DFT results

PBEsol run on BeZrIrAl (space group F-43m) finished: volume = 14.7 Å3/atom